Crystal  Symmetry  System  Theory  Remark  Result
BaNbP2O8  P-3m1  +3.38% shear strain between [0001] and [1-100]  r2SCAN  -  avg. NN distance rNN 1.675 Å; longest Ba bond length in the first coordination shell 3.101 Å
corundum-type Ta2Mg4O9  -  +1.5% biaxial strain in the (0001) plane, other dimensions held  HSE06  -  avg. NN distance rNN 1.981 Å; shortest Ta–X distance (X in the first shell) 1.906 Å; longest Ta bond length in the first coordination shell 2.121 Å
CdCu4S5  I-4  on the lattice of MnCu4S5  r2SCAN  -  avg. NN distance rNN 2.230 Å; average Cd-site bond length (4 nearest neighbors) 2.493 Å
NbVI6  P-31m  +1.5% uniaxial strain along [11-20], other dimensions held  r2SCAN+D3(BJ)  -  avg. NN distance rNN 2.802 Å; shortest Nb–X distance (X in the first shell) 2.799 Å; longest Nb bond length in the first coordination shell 2.802 Å
ZrTiSe2S2  P2/m  +1.5% biaxial strain in the (100) plane, other dimensions held  HSE06+D3  -  avg. NN distance rNN 2.503 Å; shortest Se–X distance (X in the first shell) 2.571 Å; longest Se bond length in the first coordination shell 2.677 Å
K2AlGaS4  C2  on the lattice of Rb2AlGaS4  PBEsol  -  avg. NN distance rNN 2.501 Å; average K-site bond length (12 nearest neighbors) 3.769 Å
Pd6RhCr  No. 123  -3% biaxial strain in the (110) plane, other dimensions held  r2SCAN  doubtful  avg. NN distance rNN 2.671 Å; shortest Pd–X distance (X in the first shell) 2.658 Å; longest Pd bond length in the first coordination shell 2.720 Å
ordered InP0.6Sb0.4  No. 44  +4.5% biaxial strain in the (001) plane, other dimensions held  r2SCAN  -  avg. NN distance rNN 2.676 Å; shortest In–X distance (X in the first shell) 2.626 Å; longest In bond length in the first coordination shell 2.931 Å
PtCu3Al  Imm2  +2.25% shear strain between [001] and [100]  r2SCAN  -  avg. NN distance rNN 2.518 Å; shortest Al–X distance (X in the first shell) 2.557 Å; longest Al bond length in the first coordination shell 2.875 Å
ZrTiCo2  Fm-3m  -2.4% biaxial strain in the (111) plane, other dimensions held  r2SCAN  -  avg. NN distance rNN 2.630 Å; shortest Zr–X distance (X in the first shell) 2.637 Å; longest Zr bond length in the first coordination shell 2.675 Å
AlAu2Mn  No. 47  on the lattice of MnAu2Ga  PBEsol  -  avg. NN distance rNN 2.747 Å; average Al-site bond length (12 nearest neighbors) 2.836 Å
FeRh2In  P4/mmm  spins 120° spiral  PBEsol  -  avg. NN distance rNN 2.672 Å
Al4IrCaSi2  No. 123  +2.4% shear strain between [100] and [001]  r2SCAN  -  avg. NN distance rNN 2.543 Å; shortest Ca–X distance (X in the first shell) 3.131 Å; longest Ca bond length in the first coordination shell 3.524 Å
NiPtRhOs  No. 47  +3.6% biaxial strain in the (010) plane, other dimensions held  r2SCAN  -  avg. NN distance rNN 2.710 Å; shortest Ni–X distance (X in the first shell) 2.710 Å; longest Ni bond length in the first coordination shell 2.767 Å
Sn2Co3Ni6Pd  No. 164  on the lattice of PdNi6Au3Sn2  PBEsol  -  avg. NN distance rNN 2.536 Å; average first-shell bond length around the Co site 2.774 Å
In2Al3As3Bi2  No. 44  on the lattice of In2Al3As3Sb2  r2SCAN  -  avg. NN distance rNN 2.568 Å; average Bi-site bond length (4 nearest neighbors) 2.742 Å
Al2CaAs2  No. 166  +5.4% shear strain between [1-100] and [11-20]  HSE06  -  avg. NN distance rNN 2.578 Å; shortest Ca–X distance (X in the first shell) 2.955 Å; longest Ca bond length in the first coordination shell 3.059 Å
Cu2TlCsBr4  No. 23  on the lattice of CsTlCu2Cl4  r2SCAN  -  avg. NN distance rNN 2.521 Å; average first-shell bond length around the Br site 2.253 Å
cubic SrVO3  Pm-3m  +2.25% shear strain between [110] and [001]  r2SCAN  -  avg. NN distance rNN 2.075 Å; shortest Sr–X distance (X in the first shell) 2.694 Å; longest Sr bond length in the first coordination shell 2.737 Å
ordered TaMo0.5W0.5SiC3  No. 8  +2.4% biaxial strain in the (001) plane, other dimensions held  r2SCAN  -  avg. NN distance rNN 2.007 Å; shortest Mo–X distance (X in the first shell) 2.063 Å; longest Mo bond length in the first coordination shell 2.188 Å
monoclinic double perovskite CrSr2SbO6  No. 12  spins 120° spiral  PBEsol  -  avg. NN distance rNN 2.084 Å
C15 ZrFe2  Fd-3m  on the lattice of NpFe2  PBEsol  -  avg. NN distance rNN 2.543 Å; average Zr-site bond length (16 nearest neighbors) 2.851 Å
Pd5FeV2  No. 115  on the lattice of V2FeCu5  PBEsol  doubtful  avg. NN distance rNN 2.452 Å; average first-shell bond length around the Pd site 2.572 Å
SrCu3O4  Pm-3n  on the lattice of CaCu3O4  r2SCAN  -  avg. NN distance rNN 2.018 Å; average Sr-site bond length (8 nearest neighbors) 2.404 Å
AlCsS2  No. 15  -2.25% uniaxial strain along [010], other dimensions held  HSE06  -  avg. NN distance rNN 2.600 Å; shortest Cs–X distance (X in the first shell) 3.648 Å; longest Cs bond length in the first coordination shell 3.750 Å
36H-silicon carbide  -  -2.25% biaxial strain in the (0001) plane, other dimensions held  HSE06  -  avg. NN distance rNN 1.849 Å; shortest Si–X distance (X in the first shell) 1.848 Å; longest Si bond length in the first coordination shell 1.877 Å
Ga2Bi2BaO7  No. 155  on the lattice of BaBi2Al2O7  HSE06  -  avg. NN distance rNN 1.935 Å; average Ga-site bond length (4 nearest neighbors) 1.828 Å
InSb3S3Te3  Pm  on the lattice of BiSb3S3Te3  r2SCAN+D3(BJ)  -  avg. NN distance rNN 2.703 Å; average In-site bond length (6 nearest neighbors) 2.858 Å
ScIn2B2N5  No. 8  on the lattice of In2AlB2N5  r2SCAN  -  avg. NN distance rNN 1.759 Å; average Sc-site bond length (4 nearest neighbors) 2.047 Å
AlB2-type titanium diboride  -  +2.25% shear strain between [1-100] and [11-20]  r2SCAN  -  avg. NN distance rNN 1.943 Å; shortest Ti–X distance (X in the first shell) 2.362 Å; longest Ti bond length in the first coordination shell 2.389 Å
AlB4Sb3As2  No. 160  +2.25% uniaxial strain along [11-20], other dimensions held  PBEsol  -  avg. NN distance rNN 2.215 Å; shortest As–X distance (X in the first shell) 2.071 Å; longest As bond length in the first coordination shell 2.204 Å
Sc2ZrTaN4  P2/m  +2.25% uniaxial strain along [001], other dimensions held  r2SCAN  -  avg. NN distance rNN 2.243 Å; shortest N–X distance (X in the first shell) 2.225 Å; longest N bond length in the first coordination shell 2.315 Å